First-principles data

Formula & Symmetry & Theory & Formation energy per atom [eV atom⁻¹] & experiment \\
\hline
Sc7O2N5 & R-3m & r2SCAN meta-GGA & -2.54 & - \\
MgIn4Se6 & P-3m1 & HSE06+D3 & -0.78 & - \\
PtAg2H2 & Cmcm & r²SCAN+D4 & 0.00 & - \\
Zr2BeBN & P-6m2 & r2SCAN meta-GGA & -0.96 & - \\
GePS & Pnna & r2SCAN meta-GGA & -0.23 & - \\
Fe2CoBe & F-43m & r2SCAN meta-GGA & -0.03 & - \\
MgCd & Pm-3m & r2SCAN meta-GGA & -0.09 & MgCd (Pmma): formation enthalpy -16.7 kJ/mol (298 K) \\
Y5Co2Bi & I4/mcm & DFT (PBEsol) & -0.37 & - \\